Calculated properties

Formula, Symmetry, Case, Functional, Remark, Result
amorphous In-Ga-Zn oxide (In:Ga:Zn = 3:2:1), -, "O atom (neighbours Ga at 1.87 Å (which has 4 O), In at 2.08 Å (5 O), Zn at 2.08 Å (5 O), In at 2.20 Å (6 O)), defect-free, quenched sample 8, 1 eV broadening, energy scale calibrated to ZnO's measured peak", r2SCAN with a full core hole, such values missed their lab check; a learned potential made the glass, onset of the O K-edge absorption (where the cross-section reaches 0.25 Mb) 532.63 eV; centroid of the O K-edge absorption (over 528 to 548 eV) 538.60 eV; peak energy of the O K-edge absorption (1st of 2 peaks) 536.0 eV; peak energy of the O K-edge absorption (2nd of 2 peaks) 543.2 eV
ZrSiO4 in non-crystalline form, -, "one triplet O2 molecule, at one cell's bottleneck, in a ring of 1 Zr, 5 Si and 6 O atoms, centred 1.55 Å from the nearest atom of the undisturbed glass, closest contact O to Zr 2.33 Å, at the transition state", r2SCAN+rVV10, a learned potential made the glass; the search can miss sites where the gas takes an electron or reacts; a lower path may be missing, Bader charge of the molecule -0.14 e; share of the free molecule's spin that stays on it 0.92; bond length in the molecule 1.242 Å; largest displacement of an atom of the glass 0.87 Å; strain energy of the glass 0.97 eV
a 6-atom Re cluster on bare β-Si3N4(0001), -, "lowest form found, unreacted with the surface", r2SCAN+rVV10, "this method missed its lab check; the surface is metastable, as it has a lower form", binding energy per atom against isolated adatoms (positive if bound) 0.46 eV; energy to detach one atom as an isolated adatom 0.79 eV; energy per atom relative to the bulk metal 1.74 eV; binding energy per atom against free atoms (positive if bound) 6.21 eV; energy to split into adsorbed clusters of 3 and 3 atoms -2.13 eV
AlCl3 on the Al/Rh-terminated (110) surface of RhAl at an initial PF3 coverage of 3.0 nm⁻², -, in-plane cell area 1.01 nm², r2SCAN+rVV10//rev-vdW-DF2, the same calculation in rev-vdW-DF2 missed its lab check on clean surfaces, adsorption energy (negative if bound) -2.17 eV
ZrSi2, Cmcm, "v_Si migration, self-diffusion, c<a<b axis convention", PBEsol on r2SCAN geometries, not checked against measurements; activation energies built on it missed their lab check, migration barrier (along [001]) 1.17 eV; upper bound on the migration barrier (in all three dimensions) 1.57 eV
zinc-blende CdS, F-43m, Pd on Cd's site, HSE06, less sure for a partly filled d or f shell; a charge may not be stable, transition level above valence band (+2/+1) 0.27 eV; transition level below conduction band (+2/+1) 1.83 eV; transition level above valence band (+1/0) 0.50 eV; transition level below conduction band (+1/0) 1.61 eV
SiO2 on the polar faces of Al0.25Ga0.75N, -, N atom (bonded to 1 Al at 1.83 Å and 3 Ga at 1.96 to 2.06 Å; 2.8 Å from the defect's centre; 1.2 Å into the Al0.25Ga0.75N from the interface at the metal face (0001) of Al0.25Ga0.75N) at a Ga dangling bond (backed by three N) with added F (charge 0; 0.2 Å into the Al0.25Ga0.75N from the interface at the metal face (0001) of Al0.25Ga0.75N) in a stack, HSE06 ΔSCF, atoms' shifts narrowly missed their lab check; one small model of the interface, core-level N 1s binding-energy shift (relative to the mean line inside the Al0.25Ga0.75N without the defect) 0.49 eV
bare Co(0001), -, "ordered monolayer of the carboxylic acid C11H5F17O2 (R-COOH → RCOO* + ½ H2, R = 1H,1H,2H,2H-perfluorodecyl), 3.81 molecules per nm², 2 per cell", optB88-vdW on rev-vdW-DF2 geometries, not checked against measurements; noisy by about 0.05 eV, work function of the uncoated surface 5.24 eV
a-In–Ga–Zn–O with cation ratio In:Ga:Zn = 1:3:2, -, "O atom (bonded to 1 In and 3 Ga; to 1 In and 2 Ga without the defect; 3.54 Å from the defect) at an O vacancy holding two H (charge +2; as one H on metal and a hydroxyl; the missing O was bonded to 1 Ga and 3 Zn; nearest metals Zn at 1.8 Å, Zn at 1.9 Å, Ga at 2.2 Å, Zn at 2.9 Å and Ga at 3.3 Å)", LAK on r2SCAN geometries, such values missed their lab check; a learned potential made the glass, quadrupole coupling C_Q of ¹⁷O 1.71 MHz
amorphous In-Ga-O with In:Ga = 2:1, -, "Ga atom (bonded to 4 O; 3.94 Å from the defect) at an O vacancy holding one H (charge +1; as H on metal; the missing O was bonded to 1 In and 2 Ga; nearest metals Ga at 1.8 Å, Ga at 2.0 Å, In at 2.6 Å, In at 3.3 Å and In at 3.3 Å)", r2SCAN, "not checked against measurements; a learned potential made the glass; without the cell's charged background, about 0.2 eV higher per unit of positive charge; with the core hole its sign may differ", initial-state Ga 1s binding-energy shift (relative to its element's mean in the defect-free film) -0.01 eV; initial-state Ga 1s binding-energy shift (relative to the same atom without the defect) -0.04 eV
gaseous SnMe3(O2CH), -, name: (formato)trimethyltin, G0W0@ωB97X-D3(BJ)//ωB97X-D3(BJ), -, "binding energy of occupied level 1 (counted from the highest, with levels of like energy grouped) 10.4 eV"
rock-salt MgO, -, "Pd-for-Mg substitution, neutral charge state, spin moment 2 μ_B, defect density 1×10²⁰ cm⁻³", HSE06 (partly with r2SCAN force constants) + T-matrix and Boltzmann transport, the same calculation in r2SCAN missed its lab check; leaves out scattering by the defect's spin or reorientation, mean phonon-defect scattering rate from the force-constant change alone (2 THz) 0.11 ns⁻¹; mean phonon-defect scattering rate from the force-constant change alone (3 THz) 0.53 ns⁻¹; mean phonon-defect scattering rate from the force-constant change alone (4 THz) 1.7 ns⁻¹; mean phonon-defect scattering rate from the force-constant change alone (6 THz) 7.7 ns⁻¹; mean phonon-defect scattering rate from the force-constant change alone (8 THz) 26 ns⁻¹; mean phonon-defect scattering rate from the force-constant change alone (12 THz) 100 ns⁻¹
wurtzite AlN, P63mc, "Si on Al's site next to a vacancy of N, net spin 1 μB at charge +3 and 0 μB at charge +2, in a metastable form at charge +3", HSE06, one charge is never the lowest (negative U); the pair isn't bound at some charges, mass-weighted displacement ΔQ between the charge states (+3/+2) 2.71 amu^½ Å; largest displacement of an atom between the charge states (+3/+2) 0.39 Å
zinc-blende GaAs, F-43m, "N on As's site next to Sn on Ga's site, charge 0, spin 1/2, about C3v symmetry, nucleus: Ga with 1 N at 2.03 Å and 3 As at 2.47 to 2.52 Å, 2.03 Å from the atom with the most spin, mean of 3 alike", PBEsol on HSE06 geometries, a mean over unlike nuclei or directions; the isotropic part lacks core polarization, isotropic ⁶⁹Ga hyperfine coupling a 50.7 MHz; axial ⁶⁹Ga hyperfine coupling b (A∥ = a + 2b) 3.30 MHz
the gas-phase silylation NiCl2 + SiHCl3 → Ni(SiCl3)Cl + HCl, -, -, transition-state theory with Eckart tunneling on r2SCAN-D4//ωB97X-D3(BJ) (ωB97X-V for some structures), "not checked against measurements; needs a change of spin, so may be far slower; another path, which needs no crossing of spins, may set the rate", "log10 of the rate constant in cm³ molecule⁻¹ s⁻¹ (100 °C, singlet path, high-pressure limit) -21.0; log10 of the rate constant in cm³ molecule⁻¹ s⁻¹ (200 °C, singlet path, high-pressure limit) -18.6; log10 of the rate constant in cm³ molecule⁻¹ s⁻¹ (300 °C, singlet path, high-pressure limit) -17.2; log10 of the rate constant in cm³ molecule⁻¹ s⁻¹ (400 °C, singlet path, high-pressure limit) -16.4"
a-HfO2 (6.7 OH/nm²), -, "Si atom (bonded to 4 Br, and to 2 O of the surface) of intact adsorbed SiBr4, coverage 0.84 × 10¹⁴ cm⁻²", r2SCAN ΔSCF on r2SCAN+rVV10 geometries, "its lab check passed, but had no case like this; one small patch, and a learned potential made the glass; at best metastable, as a reacted form is lower", "core-level Si 2p3/2 binding energy (from the vacuum level of the adsorbate-free surface, calibrated to one measured line) 107.44 eV"
"vacant O site with NH introduced, near the interface of amorphous La2O3 on amorphous SiO2", -, distance from interface 1 into the amorphous La2O3: 0.5 Å, HSE06, one site in one model; one charge is only metastable; the glass itself may hold the carrier; this method missed its lab check, transition level above valence band of amorphous La2O3 (0/-1) 4.96 eV
H loss from SiH2I2* to give SiHI2* and H* on the Si-terminated (110) facet of Mo3Si already carrying 8.9 Si adatoms per nm², -, in-plane cell area 1.35 nm², r2SCAN+rVV10//rev-vdW-DF2, the same calculation in rev-vdW-DF2 missed its lab check on clean surfaces' barriers; DFT didn't follow the whole path; it binds differently on the clean surface, "energy of the transition state less that on the clean surface, both relative to the gas 1.37 eV"
amorphous In3GaZn2O8 capped with amorphous Al2O3, -, Ga atom (bonded to 3 O at 1.83 to 1.90 Å and 1 N at 1.91 Å; bonded to the added N; 0.4 Å into the amorphous In3GaZn2O8 from the interface) at an O vacancy with added NH (charge 0; 1.1 Å into the amorphous In3GaZn2O8 from the interface) in a stack, PBEsol ΔSCF on HSE06 geometries, atoms' shifts narrowly missed their lab check; one small model of the interface, core-level Ga 2p binding-energy shift (relative to the same atom without the defect) -0.23 eV; initial-state part of the Ga 2p shift (relative to the same atom without the defect) -0.09 eV; final-state (screening) part of the Ga 2p shift (relative to the same atom without the defect) -0.14 eV
"dissociation of adsorbed SiH3Cl into adsorbed SiH3 and Cl on I-covered, Si-terminated tetragonal MoSi2(112) (5.6 I nm⁻²)", -, in-plane cell area 1.24 nm², rev-vdW-DF2, "this method missed its lab check on clean surfaces' barriers; the barrier may be too high, as the path starts above the reactants' lowest state; the surface itself rearranges; the layer rearranges into a higher form than its reference, and a lower one may exist; the search may have missed a lower arrangement of the layer", energy of the transition state relative to the gas-phase reactant 1.24 eV
gaseous CH2NHMe, -, name: methylaminomethyl radical, binary-encounter-Bethe (BEB) theory on G0W0 levels//ωB97X-D3(BJ), not checked against measurements, "electron-impact ionization rate coefficient (Maxwellian electrons, kT = 2 eV) 5.7e-16 m³/s; electron-impact ionization rate coefficient (Maxwellian electrons, kT = 3 eV) 2.9e-15 m³/s; electron-impact ionization rate coefficient (Maxwellian electrons, kT = 5 eV) 1.4e-14 m³/s; electron-impact ionization rate coefficient (Maxwellian electrons, kT = 10 eV) 6.3e-14 m³/s"
layered perovskite Sr5Ti4O13 (Ruddlesden-Popper type) with Ba occupying 4 of the Sr sites in every 2 formula units, -, "lowest arrangement found, stress-free, space group Fmm2, the ideal Ruddlesden-Popper cell's axes a ≤ b, single domain at 0 K and fixed strain", PBEsol, "the same calculation in r2SCAN+rVV10 missed its lab check; functionals disagree on how polar it is; the cell is polar, so this may be a frozen ferroelectric's response", lowest principal static permittivity 57.5; middle principal static permittivity 168; highest principal static permittivity 241
uncovered (110) face of tungsten, -, "Si atom (bonded to N and 3 C) of intact adsorbed trimethyl(pyrrolidino)silane, coverage 0.88 × 10¹⁴ cm⁻²", r2SCAN on r2SCAN+rVV10 geometries, -, Bader charge of Si (ground state) 2.84 e
am-In2O3, -, "O atom (bonded to 3 In; 1.90 Å from the defect) at interstitial H (charge +1; as a hydroxyl; nearest metals In at 2.4 Å, In at 2.7 Å, In at 2.7 Å, In at 2.8 Å and In at 2.8 Å)", LAK on r2SCAN geometries, such values missed their lab check; a learned potential made the glass, quadrupole coupling C_Q of ¹⁷O 3.65 MHz
the gas-phase dissociative ionization e⁻ + SnH3(hmds) → SnH3 + hmds⁺ (rearranged) + 2 e⁻, -, hmds: bis(trimethylsilyl)amido, PBE0-D3(BJ)//ωB97X-D3(BJ), not checked against measurements, thermochemical threshold energy at 0 K 8.90 eV
"short-circuited Cr/BaTiO3/Cr heterostructure (tetragonal P4mm film, all layers (001)-oriented)", -, "16 cation planes thick, ending in TiO2 below and BaO above, bcc Cr strained to fit the film, abrupt single-domain model, polarized away from the top interface, planes counted from the interface that the polarization points away from", r2SCAN+rVV10, not checked against measurements, mean cation Bader charge in cation plane 1 1.45 e; mean cation Bader charge in cation plane 2 2.19 e; mean cation Bader charge in cation plane 3 1.56 e; mean cation Bader charge in cation plane 4 2.24 e; mean cation Bader charge in cation plane 5 1.56 e; mean cation Bader charge in cation plane 6 2.27 e
gas-phase dissociative electron attachment e⁻ + Mg(NHMe)(NEtMe) → Mg(NHMe)⁻ + NEtMe, -, -, PBE0-D3(BJ)//ωB97X-D3(BJ), not checked against measurements, thermochemical threshold energy at 0 K 1.71 eV
surface reaction CH3CH2OH(ad) → CH3CH2O(ad) + H(ad) on ethylbenzene-modified Mo(110) (1.7 molecules nm⁻²), -, "1.75 nm² cell, PhEt: ethylbenzene", RPBE//rev-vdW-DF2, "the search may have missed a lower arrangement of the layer; the reactant is unbound in this method, so this means little", activation barrier from the adsorbed reactant 0.33 eV
(110) surface of silicon with every outermost atom terminated by a single hydrogen atom, -, "etch step H2O2(g) → H2O (near the surface, with no covalent bond to it) + O (on the site's own Si and its neighbour Si), with the surface's Si-Si (the named bond) parted (the first reaction of H2O2 near the Si-Si chain bond of (*Si)(*SiH)2Si(OH)), simulation cell of 1.25 nm²", transition-state theory on r2SCAN+rVV10, this method missed its lab check on barriers; a structure isn't fully relaxed; another bond may react more easily, "log10 of the rate of crossing the barrier in s⁻¹ (from the gas at 1 Torr, per free site, 25 °C) -3.4; log10 of the rate of crossing the barrier in s⁻¹ (from the gas at 1 Torr, per free site, 250 °C) -0.9; log10 of the rate of crossing the barrier in s⁻¹ (from the gas at 1 Torr, per free site, 600 °C) 0.7; log10 of the rate constant of crossing the barrier in s⁻¹ (from the adsorbed state, 25 °C) 0.7; log10 of the rate constant of crossing the barrier in s⁻¹ (from the adsorbed state, 250 °C) 5.8; log10 of the rate constant of crossing the barrier in s⁻¹ (from the adsorbed state, 600 °C) 8.5"
one Ir_Si substitutional defect at 5.1 Å depth under the C49-TiSi2(021) surface with Si termination, -, a<c<b cell choice, RPBE on rescaled rev-vdW-DF2 geometries, the same calculation in rev-vdW-DF2 missed its lab check on pure metals; the real surface would probably be partly covered by its own adatoms, "substitution energy (Ir taken from solid Ir, Si returned to solid Si) 0.08 eV"
a-In–Ga–Zn–O with cation ratio In:Ga:Zn = 1:2:1, -, "O atom (bonded to 2 Ga and 1 Zn; 3.48 Å from the defect) at an O vacancy (charge +2; the missing O was bonded to 1 In, 1 Ga and 1 Zn; nearest metals Zn at 2.4 Å, Ga at 2.8 Å, In at 2.9 Å, Ga at 3.1 Å and Ga at 3.2 Å)", r2SCAN, "not checked against measurements; a learned potential made the glass; without the cell's charged background, about 0.2 eV higher per unit of positive charge; with the core hole its sign may differ", initial-state O 1s binding-energy shift (relative to its element's mean in the defect-free film) 0.55 eV; initial-state O 1s binding-energy shift (relative to the same atom without the defect) 0.40 eV
the reactant complex of the gas-phase protolysis MoO2Cl2 + CH3SH → MoO2(CH3S)Cl + HCl, -, singlet, PW6B95-D3(BJ)//ωB97X-D3(BJ), not checked against measurements, enthalpy at 298 K relative to the separated reactants -32.9 kJ/mol